Calculated properties

Re₃Ti₅ (Pmm2, No. 25)
functional: PBEsol
bulk modulus B: 187 GPa

Ag₂Li₃Lu (C2/m, No. 12)
functional: r2SCAN
remark: doubtful
volume: 19 Å^3/atom

GaNa₃I₄ (I4/mmm, No. 139), (100) slab, 12.8 Å film
functional: HSE12
computed energy band gap: 3.5 eV

Bi₅Hf₄Sb₃ (Fmm2, No. 42)
functional: OFR2
volume: 25 Å^3/atom

Zn₂SnCs₂Te₄ (C2/m, No. 12), (010) slab, 6.7 Å film
functional: vdW-DF3-opt1
CBM depth below vacuum: 2.0 eV

Ni₃Co (R-3m, No. 166), (11-20) slab, 4.9 Å film
functional: HSE06
magnetic moment per atom: 1.2 μB/atom

ErZn2 (Imma)
functional: r2SCAN
density of states within about 0.2 eV of the Fermi energy: 1.326 states/eV per atom
spin polarization near the Fermi level: -60.91 %
largest local magnetic moment (spin contribution): 2.784 Bohr magnetons

In₅N₂AsSb₂ (Cm, No. 8), (010) slab, 8.0 Å film
functional: r2SCAN
CBM depth below vacuum: 4.3 eV

TaS₂H (R3m, No. 160)
functional: TASK
remark: doubtful
electron effective mass: 0.69 m0

Ti2MoGe6 (C222)
functional: rMS-RPBEl
density of states within about 0.2 eV of the Fermi energy: 0.324 states/eV per atom

Cu₂O (Cmcm, No. 63), (100) slab, 3.7 Å film
functional: PBEsol
computed energy band gap: 1.2 eV
measured: bulk Cu2O (phase not stated): band gap 2.17 eV (single crystal, 4 to 77 K, series limit from empirical fit to n = 2 to 7 lines, at a temperature between 4 and 77 K, exciton absorption series limit)

Y₂PTe (R-3m, No. 166)
functional: HSE06
heat of formation: -1.8 eV/atom

SnS₂ (P4₂/nmc, No. 137)
functional: r²SCAN+D3(BJ)
second-order elastic constant C44: 12.48 GPa
VRH Poisson's ratio: 0.281

Cs₄Se₂Te₃S (P1, No. 1)
functional: r2SCAN
remark: doubtful
orientationally averaged effective hole mass (harmonic average): 2.159 m0

Ca₄NAsTe (Cmcm, No. 63)
functional: HSE12
computed largest energy gap near the Fermi level: 1.790 eV
computed ε(lowest unoccupied) − ε(highest occupied): 1.790 eV

AlScN₂ (C2/m, No. 12), point defect C_N (site 1 of 4), 1 in 16
functional: r2SCAN
substitution energy: 4.3 eV

Ge₂SSe (Pmc2₁, No. 26), 2D sheet, 2 layers
functional: SCAN
orientationally averaged effective hole mass (harmonic average): 0.450 m0

ZnBeS₂ (Pmc2₁, No. 26), (010) slab, 12.5 Å film
functional: PBEsol
CBM depth below vacuum: 3.0 eV

MnCsF₄ (P4/n, No. 85), neutral point defect V_F (3-fold site), 24-atom cell
functional: r²SCAN+rVV10
total spin moment m_s of the cell: 17 Bohr magnetons
largest local magnetic moment (spin contribution): 4.124 Bohr magnetons

Be2PN3 (Cmc21), As substituting for N (next to 3 Be and 1 P), 1 in 18
functional: PBEsol
remark: doubtful: the cell isn't fully relaxed
substitution energy: 6.4 eV

Rh2CoSe6 (C2/m)
functional: PBEsol
volume: 18 Å^3/atom

Pd₅ScTe (P4/mmm, No. 123)
functional: PBEsol
density of states within about 0.4 eV of the Fermi energy: 0.372 states/eV per atom

LaO2 (Amm2), (010) surface, 7.4 Å film
functional: HISS
CBM depth below vacuum: 1.8 eV

Ir₂CoMoTi₂Si₃ (Amm2, No. 38)
functional: TM
computed energy band gap: 0.0 eV

LiNbO3-type ZnGeO3 (R3c), Bi substituting for Zn, 1 in 8
functional: HSE06
computed largest energy gap near the Fermi level: 2.326 eV
computed ε(lowest unoccupied) − ε(highest occupied): 0.000 eV

Mn2Hg5 (P4/mbm), (100) surface, 4.9 Å film
functional: r²SCAN+rVV10
workfunction: 4.2 eV

CaAl2O4 (P21/m), Re substituting for Al (site 1 of 2), 1 in 8
functional: r2SCAN
remark: doubtful: the result may have an error that comes from the set-up or the analysis
largest local magnetic moment (spin contribution): 1.138 Bohr magnetons

BiZnBaSb (I4/mmm, No. 139)
functional: r2SCAN
second-order elastic constant C33: 50.70 GPa
second-order elastic constant C44: 21.40 GPa
VRH Poisson's ratio: 0.261
longitudinal wave velocity of the polycrystalline aggregate: 3.113 km s⁻¹
aggregate shear-wave velocity V_S: 1.771 km s⁻¹
Θ_D (elastic): 185.8 K

ZrScN (P3m1, No. 156), point defect P_N, 1 in 9
functional: PBEsol
substitution energy: 1.9 eV

AgCu9 (Pmmm), (110) surface, 6.3 Å film
functional: WC
remark: doubtful: it includes the strain energy of another functional's geometry
specific surface energy: 1.8 J m-2

TiSnS2Se2 (P3m1), neutral S vacancy (site 3 of 4), 48-atom cell
functional: r²SCAN+rVV10
computed ε(lowest unoccupied) − ε(highest occupied): 0.000 eV

WTiP₂ (P-3m1, No. 164)
functional: AM05
density of states within about 0.4 eV of the Fermi energy: 0.468 states/eV per atom